Computed values

PET-MAD-S 1.6 (machine-learned potential) run on LiO3 (lithium ozonide) [Imm2], +2.4% shear strain between [010] and [100] finished: strain energy = 0.411 meV per atom, τ = 0.593 GPa
MACE-MPA-0 (machine-learned potential) run on CoFeBi2O8 [Cmmm], +2.25% biaxial strain in the (100) plane, other dimensions held finished: strain energy = 12.41 meV per atom, average in-plane stress (tensile positive) = 6.714 GPa
PET-MAD-S 1.6 (machine-learned potential) run on Cu3AuSn6 [R-3m], -3% uniaxial strain along [0001], other dimensions held finished: strain energy = 7.220 meV per atom, stress along the uniaxial loading direction (positive for tension) = -3.614 GPa
DFT-PBEsol run on MoIrCo5Al [Amm2], -0.5% biaxial strain in the (100) plane finished: strain energy = 1.063 meV per atom, average in-plane stress (tensile positive) = -2.687 GPa
DFT-PBEsol run on Mg3CdF8 [Cmmm], +3% biaxial strain in the (100) plane finished: strain energy = 12.02 meV per atom, average in-plane stress (tensile positive) = 5.604 GPa
DFT-PBEsol run on Pb4Sn3Se2Te5 [R3m], -2.25% biaxial strain in the (0001) plane, other dimensions held finished: strain energy = 11.16 meV per atom, average in-plane stress (tensile positive) = -2.672 GPa
GFN1-xTB (tight binding) run on Ga6PAs5 [Cm], -3% biaxial strain in the (010) plane finished: strain energy = 15.06 meV per atom, average in-plane stress (tensile positive) = -3.544 GPa
PET-OMat-S (machine-learned potential) run on Pd8Sn3Pb [Pm], -2% uniaxial strain along [100] finished: strain energy = 1.343 meV per atom, stress along the uniaxial loading direction (positive for tension) = -1.305 GPa
DFT (r2SCAN) run on BaSnF6 [Fm-3m], +0.8% biaxial strain in the (111) plane finished: strain energy = 0.098 meV per atom, average in-plane stress (tensile positive) = 0.153 GPa
DFT (LDA) run on FeSi-type RuGe, +1.5% uniaxial strain along [001], other dimensions held finished: strain energy = 2.569 meV per atom, stress along the uniaxial loading direction (positive for tension) = 3.930 GPa
PET-MAD-S 1.6 (machine-learned potential) run on In4N3P [Cm], +2.4% biaxial strain in the (001) plane, other dimensions held finished: strain energy = 15.23 meV per atom, average in-plane stress (tensile positive) = 5.438 GPa
PET-MAD-S 1.6 (machine-learned potential) run on Sr2PdLiAs2 [P-6m2], +1% uniaxial strain along [010], other dimensions held finished: strain energy = 0.695 meV per atom, stress along the uniaxial loading direction (positive for tension) = 0.964 GPa